| Compound | System | Functional | Remark | Result |
|---|---|---|---|---|
| Cu$_{2}$O(100) with a bridging OH density of 5.6 nm⁻², as a model of the native oxide on Cu | HfCl4 adsorbed on a full inhibitor layer of butylphosphonic acid (bound by BuPO3H2 + OH* → PC4H10O3* + H2O; 5.6 per nm²), less one molecule per cell,, surface cell area 1.43 nm² | optB88-vdW//r²SCAN+rVV10 | not checked against measurements; the adsorbed precursor has a lower state, perhaps behind a barrier; the reference layer relaxed to a lower form | molecular E$_{ads}$, negative for exothermic adsorption -0.69 eV |
| gas-phase reaction Co(dmap)3 + H2O → Co(OH)(dmap)2 + Hdmap | dmap: 1-dimethylamino-2-propoxo | PBE0-D3(BJ) | a ground state's spin is unsure | absolute wavenumber of the transition state's imaginary normal mode 952 cm-1; breaking O-H bond length in the transition state 1.174 Å; breaking Co-O bond length in the transition state 2.032 Å; d(O-H) of the forming bond in the transition state 1.236 Å; d(Co-O) of the forming bond in the transition state 1.929 Å |